{"formula": "TiCu2As2", "sg": "P-3m1, trigonal", "xc": "r2SCAN", "formation energy [eV per atom]": -0.42}
{"formula": "Hf3SeS4Te", "sg": "P1, triclinic", "xc": "rVV10", "formation energy [eV per atom]": -1.46}